Q: What does r²SCAN with HSE06 band edges give for the Au<sub>Pb</sub> defect in macedonite (PbTiO<sub>3</sub>) (remark: this method missed its lab check)?
A: The highest stable charge state is 1 e and the lowest thermodynamically stable charge state is -1 e.

Q: What does PBEsol give for the band of the bend of OH bonded to two Hf (the 3rd highest in wavenumber of 4 such; one mode per cell) at the reacting site after the step O-H* + SiH3(NSi2H6) → O-SiH3* + disilazane on hydroxylated (-111) surface of monoclinic HfO<sub>2</sub> with 2.3 terminal OH/nm² and 2.3 bridging OH/nm² (computational cell 1.3 nm² in area) (remark: not checked against measurements; the product may have lower forms)?
A: The out-of-plane IR intensity per cell is 15 km/mol.

Q: What does rev-vdW-DF2 give for the saddle point for F migration into the Mo(111) surface (between the most stable absorbed states of F at depths ≤ 2.15 Å and 2.15–4.3 Å, at 1.9 atoms/nm²)?
A: The vibrational wavenumber of F in the frozen host (lower of two modes normal to the path) is 377 1/cm and the F vibrational frequency (higher of two transverse modes, frozen lattice) is 635 1/cm.

Task: estimate the ωB97X-D3(BJ) result for the first-order saddle point along the gas-phase oxidative-addition pathway from MoI<sub>4</sub> + N<sub>2</sub>H<sub>4</sub> to Mo(NH<sub>2</sub>)<sub>2</sub>I<sub>4</sub> (step 2 of the 2-step triplet mechanism).
Answer: imag. freq. (abs. value) 984 1/cm, Hirshfeld charge of the first reactant fragment -0.15 e and net spin population on the first reactant fragment 1.41

Q: What does ωB97M-V/SMD//B3LYP-D4 give for the Si-Si cleavage reaction between F⁻(aq) and the SiF<sub>3</sub>-SiH<sub>2</sub>OH cluster model of silicon (3 extra explicit H2O, [etchant] = 1 M, associative pathway) (remark: this method missed its lab check)?
A: The electronic energy of the product complex relative to the isolated reactants is -226.4 kJ mol⁻¹.

Q: What does rev-vdW-DF2//r²SCAN+rVV10 give for the reaction O-H* + SiH3(NiPr2) → O-SiH3* + HNiPr2 (first ligand exchange) on hydroxylated (111) surface of bixbyite-type Y<sub>2</sub>O<sub>3</sub>, bearing 3.1 bridging OH groups per square nanometre (slab model with a 1.94 nm² lateral cell) (remark: r2SCAN+rVV10 missed its lab check on barriers; a higher saddle may lie on the way; the path ends above the lowest product, and the step's own rise may be far lower)?
A: The overall energy barrier including desorption (largest rise from any state to a later one) is 1.06 eV.

Task: estimate the PBEsol ΔSCF on r²SCAN geometries result for the C<sub>O</sub>–Li<sub>i</sub> complex in monoclinic Ga<sub>2</sub>O<sub>3</sub> (charge -1, on the O site with 4 Ga at 1.87 to 2.07 Å, atom: Ga with 5 O at 1.92 to 2.20 Å, 1 C at 1.97 Å and 1 Li at 2.25 Å, 2.0 Å from the defect) (remark: such values missed their lab check, which had only other elements).
Answer: Ga 2p core-level shift relative to the same site in the perfect crystal -0.85 eV and Ga 2p core-level binding energy shift relative to the average over Ga sites in the perfect crystal -0.92 eV

Q: What does HSE06 give for the Mg<sub>Zr</sub>–Ta<sub>Zr</sub> complex in monoclinic ZrO<sub>2</sub> (charge -2, spin 1/2, about C1 symmetry, nucleus: Ta with 7 O at 2.00 to 2.25 Å, part of the defect and with the most spin) (remark: transition-metal guests' couplings missed their lab check; much of the isotropic part may be the PAW potential's error; the PAW potential made test molecules' isotropic parts too large; the orbital term is left out, and may be large; the isotropic part lacks core polarization; in a test radical the isotropic part was over 25% off the all-electron value)?
A: The A(¹⁸¹Ta) principal component (smallest in magnitude) is -297 MHz, the tantalum-181 hyperfine A-tensor principal value of intermediate magnitude is -421 MHz and the ¹⁸¹Ta hyperfine tensor principal value of largest magnitude is -550 MHz.

Q: What does PBEsol ΔSCF on HSE06 geometries give for an In atom (bonded to 5 O at 2.07 to 2.37 Å and 1 N at 2.29 Å; bonded to the added N; 0.5 Å into the amorphous Al2O3 from the interface) at an O vacancy with added N (charge +5; 1.8 Å into the amorphous Al2O3 from the interface) in a stack of amorphous InGaZnO<sub>4</sub> with an amorphous Al<sub>2</sub>O<sub>3</sub> overlayer (remark: atoms' shifts narrowly missed their lab check; one small model of the interface; includes a wider rearrangement of the stack; an unsure alignment; atoms move off their sites; a final state kept from drawing electrons into an empty level)?
A: The ΔE<sub>B</sub>(In 3d) relative to the same atom in the defect-free system is 1.09 eV, the ΔE<sub>B</sub>^initial(In 3d) vs. the same atom without the defect is 1.17 eV and the final-state component of the In 3d CLS vs. the same atom in the defect-free cell is -0.08 eV.

Task: estimate the HSE06 ΔSCF on r²SCAN+rVV10 geometries result for a C atom (in C4H13AlN; bonded to 2 H, N and C) of the adsorbed product of the step O-H* + AlH3(NEtMe2) → O-AlH2(NEtMe2)* + H2 on hydroxylated α-Al<sub>2</sub>O<sub>3</sub>(0001) termination with 15.3 μ-OH/nm² (surface coverage 0.73 nm⁻²) (remark: not checked against measurements; the product may have lower forms).
Answer: core-level C 1s binding-energy shift (relative to C bonded to 2 H, N and C in gaseous AlH3(NEtMe2)) -1.84 eV

Q: What does HSE06 give for the Zr<sub>Si</sub>–F<sub>i</sub> complex in α-quartz SiO<sub>2</sub> (P3<sub>2</sub>21, no. 154) (charge 0, spin 1/2, about C1 symmetry, nucleus: O with 1 Si at 1.67 Å and 1 Zr at 2.16 Å, with the most spin)?
A: The integrated p spin density inside the atomic PAW sphere is 0.626 electrons.

Q: What does r²SCAN+rVV10 give for Re at the CSL interface of Mo(110) with two graphene layers (ground-state site, one solute per 1.12 nm², 16:22 surface-cell ratio, relative rotation 6.2°, graphene under -0.1% and -2.6% strain) (remark: an idealized interface, with no sites tried inside the graphene)?
A: The nearest Mo neighbour distance from the Re solute is 2.69 Å, the atoms-in-molecules (AIM) charge of the Re solute atom is -0.80 e, the Hirshfeld magnetic moment of the Re solute is 0.00 Bohr magnetons and the Voronoi atomic volume of segregated Re is 15.3 Å³.

Q: What does r2SCAN give for a free-standing 1.09 nm thick (112) film of NbP (I41md) (10 atomic layers, unlike faces with the top one Nb-terminated, with 3.4 H atoms/nm² adsorbed in an ordered layer on the top face) (remark: magnetic here, unlike the bulk, perhaps spuriously; functionals differ widely on its moments)?
A: The highest atom-resolved magnetic moment is 0.27 Bohr magnetons, the lowest signed atom-resolved magnetic moment (positive along the largest moment) is -0.01 Bohr magnetons and the summed site magnetic moments Σm_i per 21-atom cell is 0.36 Bohr magnetons.

Q: What does HISS give for B on C's site next to Mg on Si's site in 4H-SiC (P63mc) (on the hexagonal site of C and the hexagonal site of Si, net spin 0 μB at charge +3 and 1 μB at charge +2, in a metastable form at charge +2) (remark: it has rearranged away from the named sites; the same atoms are lower as another defect; one charge is never the lowest (negative U); this method missed its lab check)?
A: The E(+2/+3) - E<sub>VBM</sub> is 1.59 eV and the E<sub>CBM</sub> - E(+2/+3) is 2.09 eV.

Task: estimate the HSE06 result for the Hg<sub>In</sub> defect in c-In<sub>2</sub>O<sub>3</sub> (In site, CN = 6 (O), d<sub>avg</sub> = 2.19 Å, M = 1 μB (q = 0), 0 μB (q = -1)) (remark: the host also self-traps holes; such barriers missed their lab check, and real ones can be far lower).
Answer: Marcus hole-capture barrier, q = -1 0.15 eV

Task: estimate the G0W0@ωB97X-D3(BJ)//ωB97X-D3(BJ) result for gaseous AuBr3 (name: gold tribromide) (remark: not checked against measurements).
Answer: negative of the energy of occupied level 13 relative to vacuum, counted from the highest, degenerate levels grouped 24.0 eV and negative of the energy of occupied level 14 relative to vacuum, counted from the highest, degenerate levels grouped 25.0 eV

Q: What does ωB97M-V/SMD//B3LYP-D4 with 12 explicit outer waters give for the loss of H⁺ from the neutral complex [Au(C<sub>3</sub>H<sub>3</sub>O<sub>4</sub>)(H<sub>2</sub>O)] to give [Au(C<sub>3</sub>H<sub>3</sub>O<sub>4</sub>)(OH)]⁻ in water (ligand, in any protonation state: malonate) (remark: this method missed its lab check; the method's mean absolute error on like measurements is 1.6 log units)?
A: The acid dissociation constant (pKa) at 25 °C is 5.7 and the standard reaction free energy ΔG° at 25 °C is 32.6 kJ mol⁻¹.

Task: estimate the optB86b-vdW on r²SCAN geometries result for vacancy-mediated Co diffusion in tetragonal NbAl<sub>3</sub> (I4/mmm, no. 139) (Al-site substitutional–vacancy pair, vacancy also on the Al site) (remark: not checked against measurements).
Answer: impurity–vacancy binding energy (positive if attractive) -0.11 eV

Task: estimate the HSE06 result for an O vacancy near the interface of ZrO<sub>2</sub>/SiO<sub>2</sub> on the (001) surface of Si (1.7 Å into the amorphous SiO2 from interface 3, the second interface of SiO2 with ZrO2, at a site bonded to 2 Si, Fermi level at the VBM of Si, against O2 molecules) (remark: one site in one model; not checked against measurements).
Answer: E<sub>f</sub> (q = +1) 6.67 eV and E<sub>f</sub> (q = 0) 5.78 eV

Task: estimate the HISS result for the F<sub>O</sub> defect in wurtzite BeO (μ<sub>tot</sub>(q = -1) = 0 μB, μ<sub>tot</sub>(q = -2) = 1 μB) (remark: one charge is never the lowest (negative U)).
Answer: mass-weighted displacement ΔQ between charge states -1 and -2 1.98 amu^½ Å and max. atomic displacement, -1/-2 0.39 Å

Q: What does rev-vdW-DF2 give for Br atom transfer from adsorbed SiBr<sub>3</sub> to the Si-terminated Mo<sub>5</sub>Si<sub>3</sub>(110) surface, leaving SiBr<sub>2</sub>* (remark: not checked against measurements)?
A: The reaction energy at infinite separation of the adsorbed species is -0.98 eV.

Task: estimate the optB86b-vdW on r²SCAN geometries result for vacancy-mediated Sc diffusion in hexagonal Ta<sub>2</sub>AlC (P6<sub>3</sub>/mmc, no. 194) (initial configuration Sc on Al site plus V(Al), ground-state pair has Sc shifted to the Ta site) (remark: the same calculation in r2SCAN missed its lab check).
Answer: activation energy of diffusion at a fixed vacancy concentration 1.01 eV

Task: estimate the HSE06 on r²SCAN geometries result for a Zn atom (bonded to 4 O; 3.31 Å from the defect) at interstitial H (charge +1; as a hydroxyl; nearest metals Ga at 2.5 Å, Zn at 2.5 Å, Zn at 2.8 Å, Ga at 3.0 Å and Zn at 3.3 Å) in amorphous ternary oxide containing gallium and zinc in a mole ratio of 1 to 2 (remark: such values missed their lab check; a learned potential made the glass; includes a lasting rearrangement of the glass).
Answer: nuclear quadrupole coupling constant C_Q of ⁶⁷Zn -11.0 MHz

Q: What does HSE06 give for the Rh<sub>Si</sub> defect in β-Si<sub>3</sub>N<sub>4</sub> (charge -2, spin 3/2, about Cs symmetry, nucleus: Rh with 4 N at 2.00 to 2.07 Å, part of the defect and with the most spin) (remark: transition-metal guests' couplings missed their lab check; the orbital term is left out, and may be large)?
A: The ¹⁰³Rh isotropic hyperfine parameter a is 39.0 MHz and the anisotropic ¹⁰³Rh hyperfine constant b (A∥ = a + 2b) is -4.32 MHz.